Computed values

a shorted capacitor of polar (Pca21) Hf0.5Zr0.5O2 (001) between Ti-ended TiN(111) electrodes, 8 cation planes thick, ordered alloy, rock-salt TiN strained to fit the film, abrupt single-domain model, polarization counted from cubic fluorite, polarized from bottom to top, with one added H atom between cation planes 3 and 4 from the bottom, one per 79 Å², neutral cell, planes counted from the interface that the polarization points away from; r2SCAN+rVV10 (remark: not checked against measurements; the film became distorted at an interface); out-of-plane polar off-centering of cations relative to anions in cation plane 2 0.20 angstrom; out-of-plane polar off-centering of cations relative to anions in cation plane 3 0.24 angstrom; out-of-plane polar off-centering of cations relative to anions in cation plane 4 0.30 angstrom; out-of-plane polar off-centering of cations relative to anions in cation plane 5 0.29 angstrom; out-of-plane polar off-centering of cations relative to anions in cation plane 6 0.29 angstrom; out-of-plane polar off-centering of cations relative to anions in cation plane 7 0.20 angstrom
short-circuited CoSi2(001)/Hf0.5Zr0.5O2(001)/CoSi2(001) capacitor with a ferroelectric Pca2_1 film and Si-terminated electrodes, 8 cation planes thick, ordered alloy, fluorite-type CoSi2 strained to fit the film, abrupt single-domain model, polarization counted from cubic fluorite, with 1 O added for each outermost cation at its top interface, polarized toward the top interface, planes counted from the interface that the polarization points away from; r2SCAN+rVV10 (remark: not checked against measurements; the electrode is strained by up to 5.1%; an electrode reconstructed); out-of-plane polar off-centering of cations relative to anions in cation plane 2 0.27 angstrom; out-of-plane polar off-centering of cations relative to anions in cation plane 3 0.28 angstrom; out-of-plane polar off-centering of cations relative to anions in cation plane 4 0.28 angstrom; out-of-plane polar off-centering of cations relative to anions in cation plane 5 0.28 angstrom; out-of-plane polar off-centering of cations relative to anions in cation plane 6 0.27 angstrom; out-of-plane polar off-centering of cations relative to anions in cation plane 7 0.27 angstrom
a shorted capacitor of polar (Pca21) HfO2 (001) between Cr(110) electrodes, 8 cation planes thick, bcc Cr strained to fit the film, abrupt single-domain model, polarization counted from cubic fluorite, planes counted from the interface that the polarization points away from; r2SCAN+rVV10 (remark: not checked against measurements; the electrode is strained by up to 5.4%); out-of-plane polar off-centering of cations relative to anions in cation plane 2 0.28 angstrom; out-of-plane polar off-centering of cations relative to anions in cation plane 3 0.29 angstrom; out-of-plane polar off-centering of cations relative to anions in cation plane 4 0.29 angstrom; out-of-plane polar off-centering of cations relative to anions in cation plane 5 0.30 angstrom; out-of-plane polar off-centering of cations relative to anions in cation plane 6 0.30 angstrom; out-of-plane polar off-centering of cations relative to anions in cation plane 7 0.30 angstrom
Pd/o-Hf0.5Zr0.5O2/Pd stack in short circuit ((001)-oriented Pca2_1 film, (110)-oriented metal), 8 cation planes thick, ordered alloy, fcc Pd strained to fit the film, abrupt single-domain model, polarization counted from cubic fluorite, polarized from bottom to top, with one O moved from the film's outermost layer into the electrode at the top interface, one per 79 Å², neutral cell, planes counted from the interface that the polarization points away from; r2SCAN+rVV10 (remark: not checked against measurements; an electrode reconstructed; the defect may be spread over several sites); out-of-plane polar off-centering of cations relative to anions in cation plane 2 0.28 angstrom; out-of-plane polar off-centering of cations relative to anions in cation plane 3 0.29 angstrom; out-of-plane polar off-centering of cations relative to anions in cation plane 4 0.29 angstrom; out-of-plane polar off-centering of cations relative to anions in cation plane 5 0.29 angstrom; out-of-plane polar off-centering of cations relative to anions in cation plane 6 0.30 angstrom; out-of-plane polar off-centering of cations relative to anions in cation plane 7 0.31 angstrom
Ir/o-HfO2/Ir stack in short circuit ((001)-oriented Pca2_1 film, (110)-oriented metal), 8 cation planes thick, fcc Ir strained to fit the film, abrupt single-domain model, polarization counted from cubic fluorite, polarized from bottom to top, with one O moved from the film's outermost layer into the electrode at the top interface, one per 79 Å², neutral cell, planes counted from the interface that the polarization points away from; r2SCAN+rVV10 (remark: not checked against measurements; an electrode reconstructed; the defect may be spread over several sites); out-of-plane polar off-centering of cations relative to anions in cation plane 2 0.30 angstrom; out-of-plane polar off-centering of cations relative to anions in cation plane 3 0.30 angstrom; out-of-plane polar off-centering of cations relative to anions in cation plane 4 0.30 angstrom; out-of-plane polar off-centering of cations relative to anions in cation plane 5 0.31 angstrom; out-of-plane polar off-centering of cations relative to anions in cation plane 6 0.31 angstrom; out-of-plane polar off-centering of cations relative to anions in cation plane 7 0.33 angstrom
orthorhombic (Pca2_1) Hf0.5Zr0.5O2(001) ferroelectric capacitor with O-terminated RuO2(100) electrodes at zero bias, 8 cation planes thick, ordered alloy, rutile RuO2 strained to fit the film, abrupt single-domain model, polarization counted from cubic fluorite, with 1 O removed for each outermost cation at its top interface, polarized away from the top interface, planes counted from the interface that the polarization points away from; r2SCAN+rVV10 (remark: not checked against measurements; an electrode reconstructed); out-of-plane polar off-centering of cations relative to anions in cation plane 2 0.29 angstrom; out-of-plane polar off-centering of cations relative to anions in cation plane 3 0.27 angstrom; out-of-plane polar off-centering of cations relative to anions in cation plane 4 0.27 angstrom; out-of-plane polar off-centering of cations relative to anions in cation plane 5 0.27 angstrom; out-of-plane polar off-centering of cations relative to anions in cation plane 6 0.27 angstrom; out-of-plane polar off-centering of cations relative to anions in cation plane 7 0.26 angstrom
Ti/o-Hf0.5Zr0.5O2/Ti stack in short circuit ((001)-oriented Pca2_1 film, (0001)-oriented metal), 8 cation planes thick, ordered alloy, hcp Ti strained to fit the film, abrupt single-domain model, polarization counted from cubic fluorite, polarized from bottom to top, with one O moved from the film's outermost layer into the electrode at the bottom interface, one per 79 Å², neutral cell, planes counted from the interface that the polarization points away from; r2SCAN+rVV10 (remark: not checked against measurements; the film became distorted at an interface); out-of-plane polar off-centering of cations relative to anions in cation plane 2 0.26 angstrom; out-of-plane polar off-centering of cations relative to anions in cation plane 3 0.27 angstrom; out-of-plane polar off-centering of cations relative to anions in cation plane 4 0.27 angstrom; out-of-plane polar off-centering of cations relative to anions in cation plane 5 0.26 angstrom; out-of-plane polar off-centering of cations relative to anions in cation plane 6 0.26 angstrom; out-of-plane polar off-centering of cations relative to anions in cation plane 7 0.18 angstrom
a shorted capacitor of polar (Pca21) ZrO2 (001) between N-ended HfN(111) electrodes, 8 cation planes thick, rock-salt HfN strained to fit the film, abrupt single-domain model, polarization counted from cubic fluorite, planes counted from the interface that the polarization points away from; r2SCAN+rVV10 (remark: not checked against measurements; an electrode reconstructed); out-of-plane polar off-centering of cations relative to anions in cation plane 2 0.30 angstrom; out-of-plane polar off-centering of cations relative to anions in cation plane 3 0.31 angstrom; out-of-plane polar off-centering of cations relative to anions in cation plane 4 0.31 angstrom; out-of-plane polar off-centering of cations relative to anions in cation plane 5 0.32 angstrom; out-of-plane polar off-centering of cations relative to anions in cation plane 6 0.33 angstrom; out-of-plane polar off-centering of cations relative to anions in cation plane 7 0.32 angstrom